Crystal, Space group, Case, Functional, Surface energy [J/m2]
Ti₂ZrCN₂, I4/mmm, "(110) facet, t_film = 4.4 Å", PET-OMAD-S (machine-learned potential), 1.4